{"compound": "DyZrSb", "space_group": "I4/mmm", "method": "r²SCAN+rVV10", "electric field gradient V_zz at Zr [×10²¹ V/m²]": 1.10, "asymmetry parameter of the electric field gradient at Zr": 0.76, "abs(C_Q) for Zr [MHz]": 4.67, "highest-frequency Zr NQR line [MHz]": 1.28, "electric field gradient V_zz at Sb [×10²¹ V/m²]": 2.23, "asymmetry parameter of the electric field gradient at Sb": 0.03}